Calculated properties

Compound & Space group & Case & Method & Remark & Result \\
\hline
the gas-phase dissociative ionization e⁻ + HfO(OH)2 → Hf(OH)2 + O⁺ + 2 e⁻ & - & - & B2GP-PLYP-D3(BJ)//ωB97X-D3(BJ) & not checked against measurements & thermochemical onset at 0 K 20.59 eV \\
layered hexagonal (held flat) AlN with Zn on 18.8% of the cation sites and compensating vacancies on 6.25% of the N sites & - & stress-free, one quasi-random Al39Zn9N45 cell & PBEsol & not checked against measurements & ΔE vs. wurtzite (B4) 145.9 meV per formula unit \\
gas-phase dissociative electron attachment e⁻ + TeMe(NHMe) → TeMe + NHMe⁻ & - & - & B2GP-PLYP-D3(BJ)//ωB97X-D3(BJ) & not checked against measurements & thermochemical onset at 0 K 1.56 eV \\
second intermediate in the aqueous cleavage of the Ge-H bond of GeH(GeH3)2-H (a cluster model of germanium) by water (helped by ethylenediamine) & - & 3 further explicit waters, etchant at 1 mol/L, associative path; at this point: with the bond broken and a new group on the center & B3LYP-D4/C-PCM & - & Ge–H distance to the leaving group 5.798 angstrom; interatomic distance between Ge and O in the new bond 1.835 angstrom; angle of the new bond relative to the bond to the leaving group 46 ° \\
aluminum replacing ruthenium at an asymmetric Σ27 (1 $\bar{4}$ 1)/($\bar{1}$1 $\bar{4}$ 5) grain boundary with 35.4° misorientation in CsCl-structured RuAl & - & antisite coverage 7.06 atoms/nm², most stable arrangement identified & PBEsol + Landauer transport & the same calculation in r2SCAN missed its lab check on pure metals' clean boundaries; includes any change in the boundary's own structure; a lower structure may exist; may depend on the cell's size & Δγ$_{GB}$ (specific resistance change from the clean GB) 1.14 fΩ m² \\
amorphous InGaZnO_x (In/Ga/Zn molar ratio 5/1/3) & - & O atom (bonded to 3 In and 1 Zn at 1.97 to 2.31 Å), defect-free, melt-quenched sample 3 & r²SCAN & such values missed their lab check; a learned potential made the glass & oxygen-17 quadrupolar coupling C_Q -1.72 MHz; EFG asymmetry parameter η 0.51 \\
GaN (gallium nitride) & #216 & Fe substituting for Ga at an intrinsic stacking fault (ISF) on (111), net charge 0 e & r²SCAN & - & local magnetic moment on Fe in the site adjacent to the fault plane 3.91 μ_B; m_Fe away from the fault (bulk-like site) 3.89 μ_B \\
β-silicon nitride & - & interstitial N (N$_\text{i}$), spin-polarized, total moment 1 μB at charge state 0 and 0 μB at charge state -1, not the lowest-energy structure but a metastable one at charge state 0 & HSE06 + one-dimensional multiphonon theory & from an extrapolated curve; near or past the s-wave limit, so it only shows fast capture; such values missed their lab check badly, and real capture can be far faster & direct multiphonon-emission cross section for valence-band hole capture at 300 K, q = -1 5.5e-14 cm²; direct multiphonon-emission cross section for valence-band hole capture at 150 K, q = -1 1e-13 cm²; direct multiphonon-emission cross section for valence-band hole capture at 450 K, q = -1 4e-14 cm²; direct multiphonon hole capture coefficient at 300 K for the defect in charge state -1 6.4e-07 cm³/s; E$_{a}$(σ$_{p}$) near 300 K, q = -1 before capture -0.02 eV \\
CH$_{3}$CH(CH$_{3}$)O adlayer on Al-terminated Al$_{3}$Ti(110) & - & periodic surface cell of 1.4 square nanometres & r²SCAN+rVV10//rev-vdW-DF2 & not checked against measurements; the surface itself rearranges; at best metastable in rev-vdW-DF2; may be far too high, as forms that rebuild the surface were set aside & adlayer formation energy per adsorbate at 7.1 nm⁻², from CH$_{4}$(g), H$_{2}$O(g) and H$_{2}$(g) 1.93 eV \\
B at the Σ9 (221)[1$\bar{1}$0] symmetric tilt boundary in face-centred cubic Cu & - & interstitial site, solute coverage 2.61 atoms/nm² & r²SCAN + Landauer transport & this method missed its lab check on pure metals' clean boundaries; may not be converged & Δγ$_{GB}$ (specific resistance change from the clean GB) 0.010 fΩ m²; specific resistance 0.260 fΩ m²; mean electron reflection probability 22.8 %; Landauer conductance per unit cross-sectional area 0.8792 ×10¹⁵ S/m² \\
diamond cubic silicon & #227 & interstitial Ge atom (Ge$_\text{i}$), charge +1, spin 1/2, about C3v symmetry, nucleus: Si with 4 Si at 2.34 to 2.49 Å and 1 Ge at 2.46 Å, 2.46 Å from the atom with the most spin, mean of 3 alike & r²SCAN on HSE06 geometries & this charge is never the stable one; probably depends on the cell's size & atomic spin population (Voronoi partitioning) 0.036 electrons \\
pristine (101) facet of anatase TiO$_{2}$ & - & etch step Br2(g) → Br (on 1 O) + Br (on 1 Ti) (Br2 breaking its Br-Br bond), lateral cell size: 1.16 nm² & r²SCAN+rVV10 & - & vacuum-aligned HOMO level of the starting slab -7.85 eV; vacuum-referenced lowest unoccupied eigenvalue of the slab prior to the step -4.97 eV; difference in outward supercell dipole between the transition state and the starting surface (TS minus surface) -0.27 e Å \\
bixbyite In2O3 & Ia-3 & Ni on In's site, charge 0, spin 1/2, on the In site with 6 O at a mean 2.18 Å, about Ci symmetry, nucleus: In with 6 O at 2.11 to 2.25 Å, 3.79 Å from the atom with the most spin, mean of 2 alike & HSE06 & the isotropic part lacks core polarization & ¹¹⁵In isotropic hyperfine constant 22.0 MHz; axial component of the ¹¹⁵In hyperfine tensor, (A∥ − a$_{iso}$)/2 -0.19 MHz \\
gas-phase reaction Al(iPr-amd)(CH3)2 → Al(CH3)3 + CH3CH(CH3)NCNCH(CH3)CH3 & - & iPr-amd: N,N'-diisopropylacetamidinate & CCSD(T)//PBE0-D3(BJ) & the same calculation in ωB97M-V missed its lab check on main-group barriers; the saddle lies below the separated products; a bond opens before this saddle, over an unknown barrier & enthalpy of activation at 298 K for a single step 252.2 kJ/mol \\
a free-standing (101) film of 8 cation layers cut from polar orthorhombic (Pca21) HfO2 & - & polar axis c, with 3 H2O taken up on each face per 36 Å² cell & r²SCAN+rVV10 & not checked against measurements; it may have no barrier to the lower form; sensitive to the arrangement of H; only metastable; the k-mesh can miss a band edge & ionization energy at the positive polar face 3.42 eV; ionization potential of the negatively polarized surface 6.52 eV; P+ surface electron affinity 0.69 eV; electron affinity χ of the negatively poled surface 3.79 eV; theoretical band gap E$_{g}$ (counting any surface states) 2.73 eV \\
a 5-atom Pd cluster on Ta(110) & - & unreacted with the surface & RPBE & the same calculation in r2SCAN+rVV10 missed its lab check & energy of the heaped or upright form less the flat-lying form 2.54 eV \\
AlH(acac)(ads) on Mo(110) & - & acac: acetylacetonate & r²SCAN+rVV10//rev-vdW-DF2 & the same calculation in rev-vdW-DF2 missed its lab check; some starts fell apart, so it may be short-lived & formation energy (reference phases: Al(s), CH$_{4}$(g), H$_{2}$O(g), H$_{2}$(g)) 1.37 eV \\
polar orthorhombic (Pca21) HfO2 with Gd on 6.25% of the cation sites, Sc on 6.25% of the cation sites and compensating vacancies on 3.12% of the O sites & - & stress-free, one quasi-random Hf28Gd2Sc2O62 cell, single domain, axis 1 the long one and 3 along the polarization as counted from fluorite & PBEsol & not checked against measurements & piezoelectric strain constant d$_{33}$ -1.8 pm/V; piezoelectric strain constant d$_{31}$ -1.1 pm/V; piezoelectric strain constant d$_{32}$ -2.2 pm/V; piezoelectric strain constant d$_{15}$ -0.8 pm/V; piezoelectric strain constant d$_{24}$ 8.1 pm/V; effective thin-film piezoelectric constant d33,f, clamped in plane, along c -2.91 pm/V \\
the aqueous equilibrium [Ti(OH)4(H2O)2] + C7H6O3 ⇌ [Ti(C7H4O3)(OH)2(H2O)2] + 2 H2O & - & ligand, in any protonation state: salicylate & LC-ωPBE-D3(BJ)/SMD//B3LYP-D4 with no outer waters & not checked against measurements, and ωB97M-V/SMD's mean absolute error on binding constants is 8.1 log units & log K at 25 °C 8.2 \\
a-MoO$_{3}$ with 4.1 OH/nm² (Mo native oxide model) & - & reaction O-H* + MoO2Cl2 → O-MoO2Cl* + HCl at a full inhibitor layer of (dimethylamino)trimethylsilane (bound by SiMe3(NMe2) + H* → SiC3H9* + C2H7N; 2.7 per nm²), less one molecule per cell,, surface cell area 1.46 nm², p = 10 Pa & transition-state theory on rev-vdW-DF2//r²SCAN+rVV10 & not checked against measurements; from a constrained structure, not a true saddle; one patch of a glass that a learned potential made; with estimated vibrations & Arrhenius activation energy of the surface reaction starting from the adsorbed state at 400 °C 0.73 eV; log10 of the forward rate constant from the adsorbed state (s⁻¹) at 400 °C 7.8; log10 of the probability of reaction per gas-surface collision at 400 °C -5.0 \\
indium zinc oxide (amorphous, 1 In per 1 Zn) & - & In atom (with a share of the trapped electrons; neighbours O at 2.18, 2.21, 2.27, 2.35 and 2.41 Å; nearest metal Zn at 2.71 Å; 2.0 Å from the defect) at an O vacancy (charge 0; the missing O was bonded to 2 In and 3 Zn; nearest metals Zn at 1.7 Å, In at 2.0 Å, Zn at 2.2 Å, Zn at 2.6 Å and In at 2.6 Å) & LAK on r²SCAN geometries & such values missed their lab check, which had only other elements; a learned potential made the glass; the sign means little, as η is near 1 & ¹¹⁵In quadrupolar coupling constant C_Q 215 MHz; EFG asymmetry parameter η 0.93 \\
silanol-terminated alpha-quartz SiO$_{2}$(0001) (9.7 OH nm⁻², all geminal) & - & ordered monolayer of the aminosilane C16H37NSi (O-H* + R-SiMe2(NMe2) → O-SiMe2R* + HNMe2, R = dodecyl) & rev-vdW-DF2 & this kind of calculation missed its lab check & SAM packing density with the lowest energy per adsorbate (1.95 vs 2.44 vs 3.25) 1.95 molecules/nm² \\
TiN(111)/orthorhombic Hf$_{0.5}$Zr$_{0.5}$O$_{2}$/TiN(111) stack with 5.6 additional O atoms per nm² & - & O atom (bonded to 2 Zr at 2.13 to 2.16 Å and 2 Hf at 2.17 to 2.22 Å; 2.9 Å from the defect's centre; 4.3 Å into the orthorhombic Hf0.5Zr0.5O2 from the electrode's outer plane that the polarization points towards) at C on O's site (1.4 Å outside the electrode's outer plane that the polarization points towards) in a stack & r²SCAN ΔSCF & atoms' shifts narrowly missed their lab check; one small model of the interface; the oxide has a head-to-head domain wall; the oxide's binding energies are probably too high & O 1s binding energy relative to the Fermi level, calibrated to one measured line 531.64 eV \\
gaseous GaMe2(NC4H8) & - & name: dimethyl(pyrrolidino)gallium & binary-encounter-Bethe (BEB) theory on Hartree-Fock orbitals with an ωB97M-V threshold & not checked against measurements & maximum total EI cross section 21.2 Å²; position of the maximum in the electron ionisation cross-section 75 eV \\